First-principles data

When anti-CdCl2-type diyttrium carbide is calculated with HSE06+D3, the calculated band gap is 0.00 eV. Experiment gives it a band gap of 0 eV (metallic, no gap).